With HSE06 on r2SCAN geometries, we obtain for a Ga atom (bonded to 4 O; 3.96 Å from the defect) at an O vacancy holding two H (charge 0; as two H on metals; the missing O was bonded to 2 Ga and 2 Zn; nearest metals Ga at 1.8 Å, Zn at 2.1 Å, Ga at 2.7 Å, Zn at 2.7 Å and Zn at 3.6 Å) in low-density a-InGaZnO4 model with ρ = 5.24 g·cm⁻³ (remark: such values missed their lab check; a learned potential made the glass; includes a lasting rearrangement of the glass) a gallium-71 quadrupolar coupling C_Q of 19.9 MHz.